First-principles data

Compound	Space group	Method	Rigidity modulus [GPa]	Tensile modulus [GPa]
Zr2Ni5Rh intermetallic	Amm2	DFT-r2SCAN	75	199